Computed values

Task: estimate the DFT-r2SCAN result for Ni8Ir18Au (space group Immm).
Answer: crystal density 19.09 g cm⁻³, decomposition energy ΔE_d (compound minus competing phases) 64 meV atom⁻¹, crystal binding energy relative to isolated atoms 6.20 eV per atom and DOS at the Fermi level 1.06 per eV per atom

Q: What does r²SCAN+U give for WSiO5 (space group P4/n)?
A: The crystal density is 5.79 g cm⁻³ and the decomposition energy ΔE_d (compound minus competing phases) is 23 meV atom⁻¹.

Task: estimate the DFT-r2SCAN result for BaSc2TiReRuGe (space group P4/nmm).
Answer: crystal density 7.10 g cm⁻³, crystal binding energy relative to isolated atoms 5.18 eV per atom and DOS at the Fermi level 0.595 per eV per atom

Task: estimate the r²SCAN+rVV10 result for RhZn6GaSb8 (space group P1).
Answer: crystal density 6.73 g cm⁻³, decomposition energy ΔE_d (compound minus competing phases) 142 meV atom⁻¹, crystal binding energy relative to isolated atoms 2.61 eV per atom and DOS at the Fermi level 0.17 per eV per atom

Task: estimate the DFT-r2SCAN result for BeGa2O4 (space group Pnma).
Answer: crystal density 5.59 g cm⁻³, decomposition energy ΔE_d (compound minus competing phases) 7 meV atom⁻¹ and crystal binding energy relative to isolated atoms 5.31 eV per atom

Task: estimate the r²SCAN+rVV10 result for EuIn15Te7Se16I (space group P1).
Answer: crystal density 5.07 g cm⁻³, decomposition energy ΔE_d (compound minus competing phases) 44 meV atom⁻¹ and crystal binding energy relative to isolated atoms 3.25 eV per atom

Q: What does DFT-r2SCAN give for Ru2B (space group P-6m2)?
A: The crystal density is 10.47 g cm⁻³, the decomposition energy ΔE_d (compound minus competing phases) is 64 meV atom⁻¹, the crystal binding energy relative to isolated atoms is 6.43 eV per atom and the DOS at the Fermi level is 0.71 per eV per atom.

Task: estimate the r²SCANh result for Mg11HfBeSi11As24 (space group P1).
Answer: crystal density 3.82 g cm⁻³ and decomposition energy ΔE_d (compound minus competing phases) 42 meV atom⁻¹

Q: What does r²SCAN+rVV10 give for TlReTcO8 (space group P-1)?
A: The crystal density is 5.66 g cm⁻³, the decomposition energy ΔE_d (compound minus competing phases) is 29 meV atom⁻¹ and the crystal binding energy relative to isolated atoms is 5.07 eV per atom.

Task: estimate the DFT-r2SCAN result for Ga3Al5O12 (space group R3).
Answer: crystal density 5.00 g cm⁻³, decomposition energy ΔE_d (compound minus competing phases) 14 meV atom⁻¹ and crystal binding energy relative to isolated atoms 5.86 eV per atom

Q: What does DFT-r2SCAN give for BaSc2In2O (space group P4/mmm)?
A: The crystal density is 5.49 g cm⁻³, the decomposition energy ΔE_d (compound minus competing phases) is 206 meV atom⁻¹, the crystal binding energy relative to isolated atoms is 4.23 eV per atom and the DOS at the Fermi level is 0.64 per eV per atom.

Task: estimate the DFT-r2SCAN result for Ba7YF17 (space group F-43m).
Answer: crystal density 5.03 g cm⁻³, decomposition energy ΔE_d (compound minus competing phases) 19 meV atom⁻¹ and crystal binding energy relative to isolated atoms 5.56 eV per atom